Computed values

At the HSE06+D3(BJ) level, a (100)-oriented S2Sc2Se surface (I-4m2, No. 119) (5.7 Å film) (remark: doubtful: the run may have ended in a false, metastable or unconverged electronic or spin state) shows a computed smallest direct gap of 0.236 eV.

At the LDA level, a (010)-oriented ordered Si0.5Sn0.5 surface (Amm2, No. 38) (8.4 Å film, hydrogen-capped) (remark: doubtful: it includes the strain energy of another functional's geometry) shows a surface energy relative to the bulk and H2 molecules of 0.240 J/m².